compound, system, method, remark, quadrupole coupling C_Q of ⁷¹Ga [MHz]
low-density amorphous InGaZnO4 (4.75 g/cm³), "Ga atom (bonded to 4 O; 3.10 Å from the defect) at interstitial H (charge -1; as a hydroxyl; nearest metals Zn at 2.4 Å, In at 2.5 Å, Zn at 2.5 Å, Zn at 2.9 Å and Ga at 3.1 Å)", HSE06 on r2SCAN geometries, "such values missed their lab check; a learned potential made the glass; metals trap two of the electrons, and in HSE06 such forms are almost never as stable as charge +1", -23.5